{"compound": "TS2 of In–P bond oxidation by H2O2(aq), In(OH)2(H2O)–PH2 model cluster of InP", "system": "4 further explicit waters, etchant at 1 mol/L, multistep oxidation; at this point: 2 H transfers", "method": "ωB97M-V/SMD//B3LYP-D4", "In-P Wiberg bond order (bond to the leaving group)": 0.54, "intrinsic atomic orbital charge on the central In [e]": 1.40, "intrinsic atomic orbital charge on the leaving P [e]": 0.76}